GGA-PBEsol run on La8PdSn2 (space group C2/m, monoclinic), (001) face, film thickness 12.9 Å finished: surface formation energy = 0.9 J/m²
HISS run on AgCu (space group P4/nmm, tetragonal), (100) face, film thickness 8.5 Å (remark: doubtful: it includes the strain energy of another functional's geometry) finished: surface formation energy = 1.1 J/m²
GGA-PBEsol run on Al2GeSnSr3 (space group Imm2, orthorhombic), (100) face, film thickness 4.3 Å finished: surface formation energy = 0.8 J/m²
PET-OMAD-S (machine-learned potential) run on In2Mg (space group P-62m, hexagonal), (10-10) face, film thickness 4.8 Å finished: surface formation energy = 0.6 J/m²